Ta3CN2 (R32), Bi substituting for Ta, 1 in 12 | r²SCAN | lattice parameter a 5.205 angstrom | unit-cell parameter c 8.739 angstrom | average distance from the dopant site to its 6 nearest neighbors 2.482 angstrom | change in average atomic volume 3.645 %
AgAu2 (Immm) | GGA-PBEsol | lattice parameter a 2.854 angstrom | b lattice parameter 4.097 angstrom | unit-cell parameter c 8.643 angstrom | calculated density 16.49 g cm⁻³ | mean nearest-neighbour (NN) spacing 2.854 angstrom | shortest interatomic contact 2.854 angstrom
ordered BiSbSe0.5S0.5Te2, Sn_Sb (site 2 of 2) in a sheet, sublattice concentration 1/4 | GGA-PBE | lattice parameter a 4.268 angstrom | b lattice parameter 7.390 angstrom | thickness d from the bottommost to the topmost atom 7.412 angstrom | average distance from the dopant site to its 6 nearest neighbors 3.101 angstrom | ΔA_atom/A_atom -0.092 %
orthorhombic PtSi (Pnma), Sb substituting for Si, 12.5% Sb | GGA-PBE | lattice parameter a 5.838 angstrom | b lattice parameter 3.667 angstrom | unit-cell parameter c 6.042 angstrom | average distance from the dopant site to its 8 nearest neighbors 2.799 angstrom | change in average atomic volume 5.205 %
NiAgCu2Al2 (P4mm), Li_Ni, sublattice concentration 1/4 | GGA-PBE | lattice parameter a 3.048 angstrom | unit-cell parameter c 8.788 angstrom | average distance from the dopant site to its 10 nearest neighbors 2.571 angstrom | change in average atomic volume 0.690 %
spinel zinc aluminum sulfide | GGA-PBEsol | lattice parameter a 9.975 angstrom | calculated density 3.314 g cm⁻³ | mean nearest-neighbour (NN) spacing 2.343 angstrom | mean nearest-neighbour (NN) distance of zinc for a coordination number of 4 2.317 angstrom [lab value: a = 10.001 Å (spinel), density 3.3 g/cm³ (spinel, experimental density)]
A15 trivanadium silicide, Fe_V, sublattice concentration 1/24 | r²SCAN | lattice parameter a 4.660 angstrom | average distance from the dopant site to its 14 nearest neighbors 2.695 angstrom | change in average atomic volume -1.160 %
InGa2P2Sb (P3m1), Pb_In, sublattice concentration 1/4 | GGA-PBE | lattice parameter a 4.063 angstrom | unit-cell parameter c 10.64 angstrom | average distance from the dopant site to its 4 nearest neighbors 2.985 angstrom | change in average atomic volume -1.524 %